{"compound": "Sc₂PdSi₂", "space_group": "No. 127", "method": "PET-OMAD-S (machine-learned potential)", "VRH shear modulus G [GPa]": 74.45, "Young's modulus (Voigt–Reuss–Hill average) [GPa]": 183.3, "elastic constant C11 [GPa]": 198.1, "elastic constant C12 [GPa]": 79.41, "elastic constant C13 [GPa]": 73.12, "elastic constant C33 [GPa]": 177.1}
{"compound": "Cd₃Hg₃S₂Se₄", "space_group": "No. 164", "system": "constrained to the Cd₃Sn₃S₂Se₄ lattice", "method": "PET-OMat-S (machine-learned potential)", "remark": "without LO-TO splitting", "ω_max(Γ) [cm-1]": 207}
{"compound": "RbNaLi₂Se₂", "space_group": "No. 99", "method": "DFT (PBEsol)", "Debye temperature derived from elastic moduli [K]": 225.5}
{"compound": "lithium orthotantalate (Li₃TaO₄)", "space_group": "No. 12", "system": "-3% (001) biaxial strain", "method": "PET-MAD-S 1.6 (machine-learned potential)", "energy difference ΔE with respect to the unstrained lattice [meV per atom]": 12.78, "half-trace of the in-plane stress tensor (compression negative) [GPa]": -7.842}
{"compound": "BeCN2", "space_group": "I-4m2", "system": "at 10 GPa", "method": "hybrid DFT (HSE06)", "unit-cell edge length a [angstrom]": 2.870, "cell length c [angstrom]": 8.502, "density ρ [g/cm3]": 2.326, "average nearest-neighbor distance [angstrom]": 1.334, "shortest Be–neighbor distance in the first coordination shell [angstrom]": 1.701, "longest Be–X distance (X = first-shell neighbor) [angstrom]": 1.701}
{"compound": "Ti3RuRh2", "space_group": "P4/mmm", "method": "PET-OMat-S (machine-learned potential)", "bulk modulus [GPa]": 186}
{"compound": "K₂AlInTe₄", "space_group": "No. 121", "method": "r²SCAN+D3(BJ)-ATM", "V/N [Å³/atom]": 33.1}
{"compound": "Al₃SbAs₂", "space_group": "No. 119", "method": "GW (G0W0@HSE06)", "calculated min. direct gap [eV]": 2.253}